CF3COOH precursor or reactant on an unpassivated monoclinic ZrO2(-111) surface, coverage 0.75 per nm², reacted: split into C2O2F3 (on Zr) and H (on O), 1 O-H bond opened; r2SCAN+rVV10 (remark: not checked against measurements; other products may be lower); reactive adsorption energy from the gas (negative if exothermic): -2.93 eV
SiH3(NMe2) on the adsorbate-free Ni(100) surface, coverage 1.04 per nm², reacted: split into SiC2H6N (on Ni) and 3 × H (on Ni), 3 Si-H bonds opened; rev-vdW-DF2 (remark: the same calculation in r2SCAN+rVV10 missed its lab check); reactive adsorption energy from the gas (negative if exothermic): -3.91 eV